First-principles data

| formula | symmetry | case | theory | result |
|---|---|---|---|---|
| VSnS4 | P2/m, no. 10 | -0.8% uniaxial deformation along [001] | r²SCAN | DOS near E_F (about ±0.2 eV) 0.450 states/eV per atom; spin polarization ratio near the Fermi energy 75.79 %; maximum site-projected spin moment 1.205 μB |
| LaCu5 | P6/mmm, no. 191 | lattice parameters set to LaCo5 values | r²SCAN | DOS near E_F (about ±0.2 eV) 0.651 states/eV per atom |